Calculated properties

With r²SCAN, we obtain for Nb interstitial in a-MoN (initially placed in the largest voids and relaxed, averaged over sites) (remark: a learned potential made the glass) a net atomic charge of Nb at its resting site from Bader analysis of 1.81 e, a QTAIM atomic volume of Nb at the equilibrium position of 11.3 Å^3, an on-site magnetic moment of niobium in its relaxed configuration of 0 μB and a nearest-neighbour distance from Nb at its equilibrium position of 2.07 Å.
With r²SCAN, we obtain for Nb interstitial in a-Ni₅₅W₄₅ (initially placed in the largest voids and relaxed, averaged over sites) (remark: a learned potential made the glass) a Bader charge of Nb at the saddle point of the lowest-barrier hop of 0.96 e, an atomic volume of Nb from Bader analysis, saddle point of the easiest hop of 13.6 Å^3, an on-site magnetic moment of niobium at the saddle point of the lowest-activation-energy hop of 0 μB and a distance from Nb to its nearest atom at the easiest hop's saddle of 2.37 Å.
Calculations on individual Nb atom on a free-standing 1H-MoSe₂ monolayer in which O occupies one Se site of the upper Se plane (landing site for approach from below) with r2SCAN+rVV10 yield a Bader charge of Nb of 0.95 e, a Nb magnetic moment (Hirshfeld) of 2.76 μB, a total magnetisation of 5 μB, a minimum Nb–Se separation of 2.49 Å and a minimum Nb–Mo separation of 3.06 Å.